Calculated properties

Within B2GP-PLYP-D3(BJ)//ωB97X-D3(BJ), the gas-phase dissociative ionization e⁻ + POBr → PO + Br⁺ + 2 e⁻ (remark: not checked against measurements) is found to have a thermodynamic threshold (T = 0 K) of 14.69 eV.
Within r²SCAN-D4//ωB97X-D3(BJ), the gas-phase ion-pair formation e⁻ + C2HCl3 → CHClCCl⁺ + Cl⁻ + e⁻ (parent molecule: trichloroethylene) (remark: not checked against measurements) is found to have a thermodynamic threshold (T = 0 K) of 8.83 eV.
Within PBE0-D3(BJ)//ωB97X-D3(BJ), the gas-phase dissociative ionization e⁻ + IrO2Br → IrO2⁺ + Br + 2 e⁻ (remark: not checked against measurements) is found to have a thermodynamic threshold (T = 0 K) of 13.62 eV.
Within PBE0-D3(BJ)//ωB97X-D3(BJ), the gas-phase dissociative ionization e⁻ + PdMe2 → PdMe⁺ + CH3 + 2 e⁻ (remark: not checked against measurements) is found to have a thermodynamic threshold (T = 0 K) of 10.08 eV.
Within PBE0-D3(BJ)//ωB97X-D3(BJ), the gas-phase ion-pair formation e⁻ + Ru(CO)4(NMe3) → Ru(CO)3(NMe3)⁻ + CO⁺ + e⁻ (remark: not checked against measurements) is found to have a thermodynamic threshold (T = 0 K) of 14.52 eV.
the gas-phase dissociative ionization e⁻ + MgCl(NHMe) → MgCl⁺ + NHMe + 2 e⁻ was studied in B2GP-PLYP-D3(BJ)//ωB97X-D3(BJ) (remark: not checked against measurements), where its thermodynamic threshold (T = 0 K) equals 10.85 eV.
the reaction ReCl3(g) + e⁻ → ReCl2(g) + Cl⁻(g) was studied in B2GP-PLYP-D3(BJ)//ωB97X-D3(BJ) (remark: not checked against measurements), where its thermodynamic threshold (T = 0 K) equals -0.17 eV.
Within r²SCAN-D4//ωB97X-D3(BJ), the gas-phase dissociative electron attachment e⁻ + IrHCl2 → IrHCl + Cl⁻ (remark: not checked against measurements) is found to have a thermodynamic threshold (T = 0 K) of 0.55 eV.
the inelastic electron–C2F6 collision yielding the cation CF3⁺ and the anion CF3⁻ in the gas phase (parent molecule: hexafluoroethane) was studied in B2GP-PLYP-D3(BJ)//ωB97X-D3(BJ) (remark: not checked against measurements), where its thermodynamic threshold (T = 0 K) equals 11.41 eV.
Within ωB97M-V//ωB97X-D3(BJ), the gas-phase dissociative electron attachment e⁻ + Ni(MeCp)2 → Ni(MeCp) + MeCp⁻ (remark: not checked against measurements) is found to have a thermodynamic threshold (T = 0 K) of 1.81 eV.
F-atom loss on electron ionization of gaseous SiF(NH2)2 (products: Si(NH2)2⁺ + F + 2 e⁻) was studied in CCSD(T)//ωB97X-D3(BJ) (remark: not checked against measurements), where its thermodynamic threshold (T = 0 K) equals 12.81 eV.
the reaction ZnClBr(g) + e⁻ → ZnCl(g) + Br⁻(g) was studied in CCSD(T)//ωB97X-D3(BJ) (remark: not checked against measurements), where its thermodynamic threshold (T = 0 K) equals 0.68 eV.
Within CCSD(T)//ωB97X-D3(BJ), the gas-phase ion-pair formation e⁻ + P2H4 → PH2⁺ + PH2⁻ + e⁻ (parent molecule: diphosphane) (remark: not checked against measurements) is found to have a thermodynamic threshold (T = 0 K) of 10.94 eV.
the reaction ZrH2(g) + e⁻ → ZrH(g) + H⁻(g) was studied in CCSD(T)//ωB97X-D3(BJ) (remark: not checked against measurements; a ground state's spin is unsure), where its thermodynamic threshold (T = 0 K) equals 2.35 eV.
Within ωB97M-V//ωB97X-D3(BJ), the gas-phase electron-impact dissociative ionization Ag(OH) + e⁻ → Ag⁺ + OH + 2e⁻ (remark: not checked against measurements) is found to have a thermodynamic threshold (T = 0 K) of 9.71 eV.
Within PBE0-D3(BJ)//ωB97X-D3(BJ), the gas-phase ion-pair formation e⁻ + AlCl(OH)2 → AlCl(OH)⁺ + OH⁻ + e⁻ (remark: not checked against measurements) is found to have a thermodynamic threshold (T = 0 K) of 11.32 eV.